Simulation summary

Calculations on monoclinic AlGaO₃ in No. 8 (at p = 20 GPa) with PET-OMat-S (machine-learned potential) yield an average volume per atom of 8.9 Å³/atom.

With vdW-DF-cx, we obtain for cubic F₆O₄PbZr₃ in No. 225 (at p = 16 GPa) a calculated band gap Eg of 2.46 eV.